Calculations on TaCs2S3 (space group C2/m) with r2SCAN+rVV10 yield a volume of 31.0 Å³ per atom.